crystal, space group, system, method, density of electronic states g(E) within roughly 0.4 eV on either side of the Fermi level [states/eV per atom]
NbTiN2, P4/mmm, -, LDA, 0.445
Ru2Ni, P-3m1, "silver substitutional on nickel (AgNi), 11.1% Ag", PBEsol, 1.281